Computed values

compound; symmetry; case; theory; surface energy [J m-2]
Ba-Pt compound BaPt2; Fd-3m, no. 227; (111) slab, outermost layer half a plane of Pt, subsurface Ba; DFT-r2SCAN; 0.90
Ba6Bi3O2 (barium bismuth oxide); I4/mmm, no. 139; (001) slab, outermost layer Ba, subsurface Bi; r2SCAN+rVV10; 0.32
Sr2FeO4 (strontium iron oxide); I4/mmm, no. 139; (110) slab, outermost layer half a plane of O, subsurface Sr2FeO2; DFT-r2SCAN; 0.82
ZrCoP (zirconium cobalt phosphide); Pnma, no. 62; (100) slab, outermost layer Zr, subsurface Co; DFT-r2SCAN; 2.69
L12 NaPb3(100) slab; -; outermost layer half a plane of NaPb, subsurface 2 Pb; DFT-r2SCAN; 0.42
Bi2SbTe3(0001) slab; P-3m1, no. 164; outermost layer Te, subsurface Bi, Te, Bi, Te and Sb; r2SCAN+rVV10; 0.16
CdSiN2(100) slab; Pna21, no. 33; outermost layer N, subsurface CdSi; DFT-r2SCAN; 1.73
cattierite (cobalt disulfide); -; (100) slab, outermost layer S, subsurface Co; DFT-r2SCAN; 0.52
C14H28Cu2O20(010) slab; P-1, no. 2; outermost layer HO (out of H2O), subsurface H (out of H2O) and H; r2SCAN+rVV10; 0.29
modified spinel magnesium orthosilicate(120) slab; -; outermost layer 2 O (out of Mg4O8), subsurface Si, Mg4O6 (out of Mg4O8) and Si; DFT-r2SCAN; 1.67
barium magnesium tantalate(0001) slab; P-3m1, no. 164; outermost layer half a plane of Mg, subsurface Ba; DFT-r2SCAN; 1.27
Na2CuCrF7 (sodium copper chromium fluoride); Pnma, no. 62; (110) slab, outermost layer half a plane of F, subsurface F, F, 2 F, 2 F, Na4Cu2Cr2, 2 F, 2 F, F, F, 2 F and F; r2SCAN+U; 0.57
aeschynite-type YCrWO6(210) slab; -; outermost layer O (out of 7 O), subsurface 3 O, O, YW, Cr, CrW, 6 O (out of 7 O) and O; r2SCAN+U; 1.30
U-Co-Ga compound UCoGa; P-62m, no. 189; (10-10) slab, outermost layer half a plane of UCoGa, subsurface Ga; DFT-r2SCAN; 1.73
sodium orthostannate(011) slab; P-1, no. 2; outermost layer Na, subsurface NaO; DFT-r2SCAN; 0.52
tetragonal SFRO(101) slab; -; outermost layer half a plane of Fe, subsurface O; DFT-r2SCAN; 1.09